## the reaction Ru(PhEt)(chd)* → Ru(cyclo[CH2CHCHCHCHCH])(PhEt)* + H* on Ru(0001) precovered with 0.6 PhEt per nm², 1.59 nm² cell, PhEt: ethylbenzene, chd: 1,3-cyclohexadiene
rev-vdW-DF2 results
C-H bond length in the transition state (breaking bond): 1.57 Å
TS imaginary mode frequency with a frozen slab (absolute value): 866 cm-1
net atomic Bader charges summed over the adsorbate in the transition state: -0.15 e
change in forward activation energy on including zero-point energy: -0.12 eV